Simulation summary

Crystal & Symmetry & Method & Incompressibility [GPa] & measured \\
\hline
α-GeTe & R3m & optB86b-vdW, Reuss's bound, as under hydrostatic pressure & 35 & bulk modulus 49.9 GPa \\